Calculated properties

Task: estimate the r2SCAN+rVV10 with independent particles and HSE06's gap, where absorption reaches 1 per μm result for Ag4I3Br in Pm-3m (gap: HSE06, wavelength: 589, thickness: 500) (remark: by direct transitions alone, 2.33 eV above the indirect gap).
Answer: absorption onset (α = 1 μm⁻¹) 3.75 eV

Q: What does HSE06 give for K2SrMgI6 in Cmc21?
A: The theoretical smallest valence-to-conduction band separation at the same k-point is 4.54 eV.

Task: estimate the r2SCAN, for the best-conducting or the mean polarisation result for CsAu3 in R-3m.
Answer: photon energy at which the interband ε_2 reaches 1 for the best-conducting or the mean polarization 1.55 eV

Task: estimate the r2SCAN result for Mn2O3 (manganese sesquioxide) in R-3.
Answer: total magnetic moment per atom 0.00 μB/atom

Q: What does r2SCAN give for Ti2TaRe in Fm-3m?
A: The ρ is 11.93 g/cc, the cohesive energy of the solid is 6.32 eV/atom and the DOS at E_F is 1.15 per eV per atom.

Q: What does r2SCAN give for tetragonal cesium pertechnetate (remark: without LO-TO splitting)?
A: The highest-frequency Γ mode without LO–TO splitting is 952 cm⁻¹.

Q: What does PBEsol give for LiRuAs in P4/nmm?
A: The electrical resistivity of a square nanowire 8 nm wide at 300 K is 30.0 micro-ohm cm.

Task: estimate the HSE06 result for InSnCl3 in Pnma.
Answer: theoretical smallest valence-to-conduction band separation at the same k-point 3.54 eV and theoretical band gap with SOC 3.40 eV

Task: estimate the r2SCAN result for V4Ga3Al9 in Pmm2.
Answer: rms Fermi velocity 1.79 10⁵ m/s

Q: What does r2SCAN give for BeCO3 (beryllium carbonate) in Cmc2_1?
A: The ρ is 2.24 g/cc, the energy relative to competing phases is 193 meV atom⁻¹ and the cohesive energy of the solid is 5.85 eV/atom.

Q: What does r2SCAN+rVV10 give for KUO2(BO3) in P1?
A: The static k value is 8.6.

Task: estimate the r2SCAN result for ZrVP in Pnma.
Answer: total magnetic moment per atom 0.00 μB/atom

Task: estimate the r2SCAN result for Cs2SnGeBr6 in P2_1/m.
Answer: electronic contribution to the dielectric constant from r2SCAN 3.48

Q: What does PBEsol give for CaCoRuAs2 in I-4m2?
A: The phonon-limited TCR at 300 K is 0.35 % per K.

Task: estimate the GW (G0W0 from r2SCAN) result for Ag2ScInF12 in P-1 (start: r²SCAN).
Answer: theoretical band-gap energy 2.84 eV

Q: What does r2SCAN+rVV10 give for Li3(OH)2I in Pmmn?
A: The theoretical smallest valence-to-conduction band separation at the same k-point is 3.85 eV.